Calculations on a regular Si-Si bond adjacent to the SiO₂-on-relaxed-Si₀.₂₅Ge₀.₇₅(001) interface (0.4 Å into the Si0.25Ge0.75 from interface 1, at a site bonded to 1 Ge + 1 O + 2 Si) with HISS (remark: one site in one model; shallow levels aren't counted) yield a thermodynamically stable charge state for all Fermi levels in the Si₀.₂₅Ge₀.₇₅ gap of 0.00 e.